| crystal | space group | case | method | remark | result |
|---|---|---|---|---|---|
| a-SiO2 surface covered with fluorine at 4.1 atoms/nm² | - | (dimethylamino)trimethylsilane adsorbed, 1.45 nm² cell, gas at 10 Pa | transition-state theory on rev-vdW-DF2//r2SCAN+rVV10 | not checked against measurements; one patch of a glass that a learned potential made; the slab has a lower form | log10 of the equilibrium fractional coverage by the intact molecule, ignoring reactions (250 °C) -9.1 |
| (2×1)-reconstructed Si(100) surface with each dimer atom capped by a single H | - | etch step (*Si)2(*SiH)CH + HCl(g) → (*Si)2CH2 + *SiHCl (HCl breaking the C-Si dimer bond; C in place of the reacting Si atom), 1.18 nm² cell | rev-vdW-DF2//r2SCAN+rVV10 | not checked against measurements | adsorption energy before reaction (negative if bound) -0.25 eV; reaction energy (from the separated reactants to the product) -1.73 eV |
| [Ce(C2O4)(H2O)6]²⁺ in aqueous solution | - | square antiprismatic, singlet, ligand bound by 2 carboxyl O; ligand, in any protonation state: oxalate | B3LYP-D4/C-PCM with no outer waters | - | highest harmonic wavenumber 3817 cm-1 |
| gas-phase reaction Sc(NiPr2)3 → Sc(NHiPr)(NiPr2)2 + propene | - | - | PBE0-D3(BJ) | not checked against measurements | reaction enthalpy at 298 K 76.9 kJ/mol; reaction entropy at 298 K and 1 bar 213 J/(mol K) |
| gas-phase dissociative ionization e⁻ + CuCl(py) → Cu(py) + Cl⁺ + 2 e⁻ | - | py: pyridine | PBE0-D3(BJ)//ωB97X-D3(BJ) | not checked against measurements | thermochemical threshold energy at 0 K 17.94 eV |
| amorphous In-Ga-Zn-O (In:Ga:Zn = 3:1:2) | - | O atom (bonded to 3 In; 2.97 Å from the defect) at an O vacancy (charge +2; the missing O was bonded to 3 In and 1 Zn; nearest metals Zn at 1.9 Å, In at 1.9 Å, In at 2.6 Å, In at 2.9 Å and In at 3.0 Å) | LAK on r2SCAN geometries | such values missed their lab check; a learned potential made the glass | quadrupole coupling C_Q of ¹⁷O 5.19 MHz |
| MgO | Fm-3m | interstitial Ar | r2SCAN with HSE06 band edges | the carriers may be the host's own; a lower state may be missing; the guest may have taken a host atom's site | zero phonon line (hole capture at charge +1) 3.56 eV; relaxation energy (hole capture at charge +1) 2.98 eV; mean phonon energy (hole capture at charge +1) 45 meV; lower bound on the Huang Rhys factor (hole capture at charge +1) 66.1; classical barrier to nonradiative capture (hole capture at charge +1) 0.03 eV |
| SiCl3N(CH3)2* on Si-terminated PtSi(011) (setting with b < a < c) | - | - | r2SCAN+rVV10//rev-vdW-DF2 | the same calculation in rev-vdW-DF2 missed its lab check on binding energies | harmonic free energy of adsorption at 10 Pa (200 °C) 0.36 eV; harmonic free energy of adsorption at 10 Pa (300 °C) 0.66 eV; harmonic free energy of adsorption at 10 Pa (400 °C) 0.95 eV |
| Cu | Fm-3m | cleavage through a sheet of W on Cu sites in the (111) plane, 4.52 W per nm² or 1 per 4 primitive cells of the plane, neutral cell, cut between atomic planes 2.06 Å apart | DFT (r2SCAN) | - | rigid separation energy (at a rigid opening of 0.25 Å) 0.304 J/m²; rigid separation energy (at a rigid opening of 0.45 Å) 0.765 J/m²; rigid separation energy (at a rigid opening of 0.49 Å) 0.862 J/m²; rigid separation energy (at a rigid opening of 0.65 Å) 1.249 J/m²; rigid separation energy (at a rigid opening of 0.9 Å) 1.791 J/m²; rigid separation energy (at a rigid opening of 1.4 Å) 2.559 J/m² |
| amorphous In-Ga-Zn-O (In:Ga:Zn = 2:2:1) | - | In atom (with a share of the trapped electrons; neighbours O at 2.30, 2.31, 2.53 and 2.61 Å; nearest metal In at 2.99 Å; 3.05 Å from the defect) at interstitial H (charge -1; as a hydroxyl; nearest metals Ga at 2.4 Å, In at 2.4 Å, Zn at 2.5 Å, Zn at 2.7 Å and In at 3.1 Å) | DFT (r2SCAN) | a learned potential made the glass; metals trap two of the electrons, and in HSE06 such forms are almost never as stable as charge +1; includes a lasting rearrangement of the glass | gain of s electrons in the atom's sphere (relative to the same atom without the defect) 0.35 |
| bare, unpassivated (100) TiN | - | surface Ti atom (bonded to 5 N, and to F of the adsorbate; level with the adsorbate-free surface's top heavy atom; Ti-N 2.08 to 2.18 Å, Ti-adsorbate F 2.07 Å; one of 2 alike) beside intact adsorbed WF6, coverage 0.86 per nm² | RPBE ΔSCF on r2SCAN+rVV10 geometries | its lab check passed, but had no case like this; its calibration, in a metal, may not carry over | core-level Ti 2p3/2 binding energy (from the Fermi level, calibrated to one measured line) 454.84 eV |
| ZrAl | Cmcm | Al vacancy | r2SCAN + transition-state theory with r2SCAN vibrations | this method missed its lab check on diffusion in compounds; uses lower magnetic states in which it wasn't relaxed | log10 of the defect's own diffusion coefficient in cm²/s at 300 °C (along a) -20.3 |